Calculated properties

binary-encounter-Bethe (BEB) theory on Hartree-Fock orbitals with an ωB97M-V threshold run on gaseous VI2, name: vanadium diiodide (remark: not checked against measurements; its ionization threshold is unsure) finished: ionization rate constant K_iz for Maxwellian electrons at T_e = 2 eV = 7.6e-16 m³/s, ionization rate constant K_iz for Maxwellian electrons at T_e = 3 eV = 5.5e-15 m³/s, ionization rate constant K_iz for Maxwellian electrons at T_e = 5 eV = 3e-14 m³/s, ionization rate constant K_iz for Maxwellian electrons at T_e = 10 eV = 1.3e-13 m³/s
r2SCAN on HSE06 geometries run on monoclinic HfO2 [P21/c], C on O's site next to Y on Hf's site, charge +2, spin 1/2, on the O site with 3 Hf at a mean 2.08 Å, about C1 symmetry, nucleus: O with 1 C at 1.37 Å, 1 Hf at 2.12 Å and 1 Y at 2.29 Å, 1.37 Å from the atom with the most spin (remark: in a test radical the isotropic part was over 25% off the all-electron value) finished: Fermi contact hyperfine coupling a_iso of ¹⁷O = -23.2 MHz, ¹⁷O dipolar hyperfine coupling T (A∥ = a_iso + 2T) = -20.3 MHz
harmonic transition-state theory on rev-vdW-DF2 run on surface reaction Mo(cyclo[CCHCHCHCHCH])_ads → Mo_ads + cyclo[CCHCHCHCHCH]_ads on Mo(110) (remark: this method missed its lab check on barriers; an adsorbate's ring lies on the surface, and has nearly left its metal) finished: log₁₀ of the forward rate constant k_f (s⁻¹) at 200 °C = 6.7, log₁₀ of the forward rate constant k_f (s⁻¹) at 300 °C = 7.8, log₁₀ of the forward rate constant k_f (s⁻¹) at 400 °C = 8.6
ωB97M-V/SMD//B3LYP-D4 run on HF + SiF₃(Ge(SiH₃)₃) → SiF₄ + GeH(SiH₃)₃ (in water), undissociated molecules at 1 mol/L in pure water, no explicit solvent (remark: checked against only a few measurements; the continuum hydrates HF too weakly) finished: G(products) − G(reactants) at 25 °C = -104.4 kJ/mol, ΔE_elec of reaction = -90.8 kJ/mol
TASK run on near-interface arsenic vacancy at the Al₂O₃/In₀.₅Ga₀.₅As(001) interface with cation termination, 7.9 Å into the In0.5Ga0.5As from interface 1, the upper cation-terminated (001) face of In0.5Ga0.5As against Al2O3, at a site bonded to 2 Ga + 2 In (remark: one site in one model; not converged with the cell's size; the same calculation in HSE06 missed its lab check) finished: U_eff = E(q+1) + E(q−1) − 2E(q) at q = 0 = 0.01 eV, U_eff = E(q+1) + E(q−1) − 2E(q) at q = -1 = 0.42 eV
PBEsol ΔSCF on r2SCAN+rVV10 geometries run on clean β-Si₃N₄(10-10) surface, N atom (in C6H17HfN3; bonded to 2 C and Hf, and to Si of the surface) of reacted Hf(NMe2)4 (split into C6H17HfN3 (on N and Si), H (on N) and C2H6N (on Si)), coverage 0.76 per nm² (remark: not checked against measurements; other products may be lower) finished: N 1s CLS vs. the N site with one Hf and 2 C as bonded neighbours in gas-phase TDMAHf = 2.73 eV
LAK on r2SCAN geometries run on amorphous In-Ga-Zn oxide (In:Ga:Zn = 1:1:4), O atom (bonded to 1 In and 3 Zn at 1.98 to 2.12 Å), defect-free, quenched sample 5 (remark: such values missed their lab check; a learned potential made the glass) finished: C_Q (e²qQ/h) of ¹⁷O = -1.91 MHz
HSE06 run on alpha-aluminum(III) oxide [R-3c], Mg_Al–N_O center, charge +3, spin 1/2, about C1 symmetry, nucleus: O with 1 N at 1.35 Å and 3 Al at 1.97 to 2.15 Å, 1.35 Å from the atom with the most spin finished: p-orbital spin population in the atom's PAW sphere = 0.071 electrons
r²SCAN run on bixbyite yttrium sesquioxide, Si_Y–Zr_Y center, charge -1, C1 symmetry, atom: the defect's Si, with 2 O as neighbours finished: highest local vibrational mode (LVM) frequency with only this atom allowed to move = 489 cm⁻¹, second-highest vibrational wavenumber from the single-atom partial Hessian (all other atoms frozen) = 417 cm⁻¹, lowest vibrational wavenumber from the single-atom partial Hessian (all other atoms frozen) = 214 cm⁻¹
r2SCAN with semicore states run on amorphous 2:3:1 indium-gallium-zinc oxide, O atom (bonded to 1 In, 1 Ga and 1 Zn at 1.86 to 2.10 Å), defect-free, quenched sample 8 (remark: such values missed their lab check; a learned potential made the glass) finished: C_Q (e²qQ/h) of ¹⁷O = 4.63 MHz
rev-vdW-DF2 run on α-quartz SiO2(10-10) with 7.6 vicinal silanols per nm², ordered monolayer of the aminosilane C14H16F17NSi (O-H* + R-SiMe2(NMe2) → O-SiMe2R* + HNMe2, R = 1H,1H,2H,2H-perfluorodecyl), 2.55 molecules per nm², 2 per cell (remark: this kind of calculation missed its lab check; such tilts were far too large) finished: tail tilt ⟨θ⟩ from the surface normal = 44 °
r²SCAN run on β-gallium sesquioxide, W_Ga defect, octahedral Ga site, charge +2, 1 unpaired electron finished: nearest-neighbor W–O distance = 1.91 Å, bond-stretching force constant k between W and its nearest O neighbor = 12.2 eV/Å², tungsten–oxygen separation for the 2nd to 3rd closest neighbouring oxygen atoms = 1.94 Å, k_stretch(W–O) for the 2nd–3rd closest O atoms to W = 14.3 eV/Å², distance between W and its 4th closest O neighbour = 1.95 Å, bond-stretching force constant k between W and its 4th closest O atom = 9.7 eV/Å²